First-principles data

orthorhombic MoMn₂C (#63)
functional: r2SCAN meta-GGA
shear modulus G: 96 GPa
E: 242 GPa